DFT results

PBE gives rhombohedral ordered In$_{0.5}$Ga$_{0.5}$P [R3m, rhombohedral] (constrained to the InGaAs$_2$ lattice) a lowest zone-center optical phonon frequency (negative if imaginary) of 70.62 cm-1.
PBEsol predicts that rhombohedral bismuth phosphide (BiP) [R3m, rhombohedral] has a lowest zone-center optical phonon frequency (negative if imaginary) of 122.4 cm-1.
PET-MAD-S 1.6 (machine-learned potential) gives tetragonal In$_2$PN [P$\bar{4}$m2, tetragonal] (external pressure of 2 GPa) a lowest zone-center optical phonon frequency (negative if imaginary) of 93.40 cm-1.
PBEsol gives tetragonal ordered Sn$_{0.5}$Ge$_{0.5}$S$_2$ [P$\bar{4}$2$_1$m, tetragonal] a lowest zone-center optical phonon frequency (negative if imaginary) of -129.6 cm-1.
PBE gives trigonal CaSr$_2$O$_3$ [P$\bar{3}$m1, trigonal] (under biaxial strain of -2.4% in the (0001) plane) a lowest zone-center optical phonon frequency (negative if imaginary) of 97.35 cm-1, a mean high-frequency relative permittivity of 3.836, a static refractive index n(0) averaged over directions of 1.958 and a double refraction (n$_e$ − n$_o$) of 0.021.
MACE-MPA-0+D3(BJ) (machine-learned potential) predicts that orthorhombic Ti$_2$HfPb$_3$O$_9$ [Cmmm, orthorhombic] has a lowest zone-center optical phonon frequency (negative if imaginary) of -168.2 cm-1.
PBE predicts that tetragonal ordered InP$_{0.5}$As$_{0.5}$ [P$\bar{4}$m2, tetragonal] (under biaxial strain of +3% in the (001) plane) has a lowest zone-center optical phonon frequency (negative if imaginary) of 60.05 cm-1.
PBE gives trigonal ordered HgSe$_{0.5}$Te$_{0.5}$ [P3m1, trigonal] a lowest zone-center optical phonon frequency (negative if imaginary) of 16.71 cm-1.
Stillinger-Weber (force field) predicts that Hg3S2Se [P3m1] has a lowest zone-center optical phonon frequency (negative if imaginary) of 24.63 cm-1.
r2SCAN gives trigonal magnesium sulfide (MgS) [P3m1, trigonal] ((0001) biaxial strain, ε$_∥$ = +2%, ε$_⊥$ = 0) a lowest zone-center optical phonon frequency (negative if imaginary) of 38.99 cm-1, a mean high-frequency relative permittivity of 3.750, a static refractive index n(0) averaged over directions of 1.937 and a double refraction (n$_e$ − n$_o$) of 0.001. As measured, unstrained MgS (Fm-3m) has a refractive index of 2.268 (at 589 nm, 298 K). As measured, unstrained MgS (rock-salt, Fm-3m) has an electronic permittivity of 5.11.
PET-MAD-S 1.6 (machine-learned potential) predicts that tetragonal Cu$_2$Zn [I4/mmm, tetragonal] has a lowest zone-center optical phonon frequency (negative if imaginary) of 192.6 cm-1.
PET-OMAD-S (machine-learned potential) gives monoclinic silver lanthanum tungstate (LaAgW$_2$O$_8$) [C2/m, monoclinic] a lowest zone-center optical phonon frequency (negative if imaginary) of 21.85 cm-1.
WC predicts that rhombohedral BiBa$_2$SbO$_6$ (under biaxial strain of +1.6% in the (10$\bar{1}$0) plane) has a lowest zone-center optical phonon frequency (negative if imaginary) of 52.43 cm-1.
SevenNet-0 (machine-learned potential) predicts that IrAu3N [Pm-3m] has a lowest zone-center optical phonon frequency (negative if imaginary) of -63.76 cm-1.
MACE-MPA-0 (machine-learned potential) predicts that orthorhombic SnMoSe$_4$ [Imma, orthorhombic] has a lowest zone-center optical phonon frequency (negative if imaginary) of -146.9 cm-1.
vdW-DF-cx predicts that orthorhombic AlGaInSb$_3$ [Imm2, orthorhombic] has a lowest zone-center optical phonon frequency (negative if imaginary) of 37.40 cm-1.
SevenNet-0 (machine-learned potential) predicts that tetragonal Ag$_4$GeSe$_2$S$_2$ [P$\bar{4}$2$_1$m, tetragonal] has a lowest zone-center optical phonon frequency (negative if imaginary) of -38.06 cm-1.
LDA gives hcp cadmium (under biaxial strain of +2% in the (0001) plane) a lowest zone-center optical phonon frequency (negative if imaginary) of 41.55 cm-1.
EAM (force field) gives monoclinic Mo$_7$Ti [P2/m, monoclinic] a lowest zone-center optical phonon frequency (negative if imaginary) of 109.7 cm-1.
SevenNet-0 (machine-learned potential) predicts that tetragonal TaSbO$_5$ [I4mm, tetragonal] has a lowest zone-center optical phonon frequency (negative if imaginary) of -127.5 cm-1.
PET-OMat-S (machine-learned potential) gives CaF2-type cobalt disilicide a lowest zone-center optical phonon frequency (negative if imaginary) of 318.5 cm-1.
GFN1-xTB (tight binding) predicts that trigonal WSSe [P$\bar{3}$m1, trigonal] (uniaxial strain ∥ [11$\bar{2}$0]: +1.5%) has a lowest zone-center optical phonon frequency (negative if imaginary) of 22.64 cm-1.
PBE predicts that rhombohedral GaInO$_3$ [R32, rhombohedral] (under biaxial strain of -1.5% in the (10$\bar{1}$0) plane) has a lowest zone-center optical phonon frequency (negative if imaginary) of 125.5 cm-1, a mean high-frequency relative permittivity of 4.868 and a static refractive index n(0) averaged over directions of 2.206.
PBE gives tetragonal In$_2$KCP [P4mm, tetragonal] a lowest zone-center optical phonon frequency (negative if imaginary) of 58.82 cm-1.